Task: estimate the hybrid DFT (HSE06) result for an In dangling bond (backed by two As and one O) with Si in place of the In near the interface of HfO2 on In-terminated InAs(001) (0.2 Å below interface 1 on the InAs side, top HfO$_{2}$/cation-terminated InAs(001) interface) (remark: one site in one model; one charge is only metastable; this method missed its lab check).
Answer: transition level above valence band of InAs (+1/0) 0.87 eV